First-principles data

Within PBEsol, Cl1 I1 Rb1 (space group P-1) is found to have a lattice parameter a of 4.578 angstrom, a lattice constant b of 4.601 angstrom and a lattice constant c of 11.60 angstrom.
BaSr2RuSb2O6 (space group P3m1) was studied in BLYP, where its D(E) averaged from about 0.4 eV below to about 0.4 eV above EF equals 0.346 states/eV per atom.
Sn_Nb in scandium niobium oxide (Sc3NbO) (space group R-3m) (1 in 7) was studied in r²SCAN, where its substitution energy equals -3.45 eV.
Cd substituting for Al in a sheet of MgAl2Se4 (1 in 8) was studied in LDA (remark: doubtful), where its work function equals 6.03 eV.
Within MS-B86bl, the (001) face of Nb-Mo compound Nb2Mo (space group I4/mmm) (19.4 Å film) (remark: doubtful: it includes the strain energy of another functional's geometry) is found to have a surface formation energy of 2.67 J/m2.
The (101) face of Ti-Ga compound Ti5Ga3 (space group I4/mcm) (6.6 Å film) was studied in r²SCAN, where its mean distance to the closest neighbouring atom equals 2.622 angstrom, its film thickness measured between the outermost atomic centers equals 5.442 angstrom and its min. internuclear distance equals 2.471 angstrom.
Neutral Ir_Sc in Sc-Ir-Ga compound Sc3Ir2Ga3 (space group P31m) (24-atom cell) was studied in PBEsol, where its D(E) averaged from about 0.4 eV below to about 0.4 eV above EF equals 0.637 states/eV per atom.
The (110) face of Fe-Pt-Pd-Ni compound Fe5Pt2PdNi2 (space group Pmmm) (4.3 Å film) was studied in EAM (force field), where its surface formation energy equals 1.95 J/m2.
Within optB88-vdW, Sb substituting for Te in W2Se3Te (space group Pmm2) (1 in 4) (remark: doubtful: it includes the strain energy of another functional's geometry) is found to have a substitution energy of 1.21 eV.
Within PET-OMat-S (machine-learned potential), the Sc-Ir-Ni-Pt compound Sc2IrNi2Pt (space group C2/m) is found to have a Debye temperature from elastic constants of 346.6 K.
The (11-20) face of Ca-Pt-Al compound CaPtAl2 (space group R3m) (10.8 Å film) was studied in LDA (remark: doubtful), where its D(E) averaged from about 0.2 eV below to about 0.2 eV above EF equals 0.444 states/eV per atom.
Neutral V_Se (next to 3 Pt) in Pt1 S2 Se2 Ta1 (space group P3m1) (24-atom cell, from the pure elements) was studied in r²SCAN+SOC (remark: doubtful: it includes the strain energy of another functional's geometry), where its energy of formation equals 1.67 eV.
The (100) face of W-Pt compound WPt3 (space group Pmmn) (6.8 Å film) was studied in PBEsol, where its D(E) averaged from about 0.2 eV below to about 0.2 eV above EF equals 0.741 states/eV per atom.
The (10-10) face of magnesium zirconium antimonide (MgZrSb2) (space group P-3m1) (3.5 Å film) was studied in LDA, where its work function equals 4.45 eV.
A neutral Ba vacancy in BaPdP (space group P-6m2) (24-atom cell, from the pure elements) was studied in MACE-MPA-0 (machine-learned potential), where its energy of formation equals 3.50 eV.
Within HSE06, the (10-11) face of W-Co compound W7Co6 (space group R-3m) (8.1 Å film) (remark: doubtful: it includes the strain energy of another functional's geometry) is found to have a surface formation energy of 3.68 J/m2.
a sodium bismuthide(0001) slab (space group P-3c1) (14.4 Å film) was studied in PBEsol, where its surface formation energy equals 0.27 J/m2.
the Co-Ag-Al compound Co4AgAl5 (space group P4/mmm) was studied in HSE06 (remark: doubtful: it includes the strain energy of another functional's geometry), where its enthalpy of formation equals -0.36 eV per atom.
Within r²SCAN, a (110)-oriented slab of Mn-Pt-Cu-Al compound MnPtCuAl (about 11 Å thick, with In for the outermost Al) is found to have a work function of 4.38 eV.
Within PET-OMat-S (machine-learned potential), In_Zn in cadmium zinc telluride (CdZnTe2) (space group R3m) (1 in 7) is found to have a substitution energy of 0.53 eV.
Within PET-OMat-S (machine-learned potential), Sb substituting for In in zinc-blende InP (space group F-43m) (1 in 16) is found to have a substitution energy of 1.71 eV.
an Ag1 Bi2 F1 O3(010) slab (space group P21/m) (8.9 Å film) was studied in PBEsol, where its E_vac − E_VBM equals 4.87 eV.
Within OFR2, Ni_Rh in yttrium rhodium aluminum germanide (YRhAl4Ge2) (space group R-3m) (1 in 4) is found to have a D(E) averaged from about 0.4 eV below to about 0.4 eV above EF of 0.255 states/eV per atom.
Ba2ZnHg3Al2Ge2 (space group C2) was studied in SG4 (remark: doubtful: it includes the strain energy of another functional's geometry), where its enthalpy of formation equals -0.38 eV per atom.
the Ta-W-Mn compound Ta2WMn (space group Fm-3m) was studied in PBEsol+SOC, where its D(E) averaged from about 0.2 eV below to about 0.2 eV above EF equals 0.620 states/eV per atom.
A neutral Zn vacancy (5-fold site) in BaPtZn3 (space group I4mm) (25-atom cell, from the pure elements) was studied in HSE06 (remark: doubtful: it includes the strain energy of another functional's geometry), where its energy of formation equals 0.32 eV.
A neutral P-on-Ga antisite (site 1 of 4) in GaAlP2 (space group C2) (32-atom cell, from the pure elements) was studied in r²SCAN, where its energy of formation equals 3.06 eV.
A neutral Zn-on-Hg antisite (site 2 of 4) in MgHg4Zn3S8 (space group P3m1) (48-atom cell) was studied in HSE06, where its calculated widest gap in the density of states around EF equals 1.479 eV and its calculated HOMO-LUMO gap equals 1.479 eV.
Within r²SCAN+D3(BJ), a neutral Ga vacancy (site 1 of 2) in YSc2Ga3N6 (space group C2/m) (36-atom cell, from the pure elements) is found to have an energy of formation of 6.18 eV.
Ni substituting for Zn (next to 1 Pd and 2 Zn) in Ba3Pd2Zn4 (space group C2/m) (1 in 12) was studied in r²SCAN, where its substitution energy equals 0.49 eV.
A (100)-oriented slab of Zr-Mn-Pt compound ZrMnPt2 (about 8 Å thick, with Co for the outermost Mn) was studied in HSE06, where its calculated Eg equals 0.00 eV.
The (11-20) face of Ta-W-Mo-Al compound TaWMo4Al2 (space group R-3m) (4.4 Å film) was studied in PBEsol, where its surface formation energy equals 2.43 J/m2.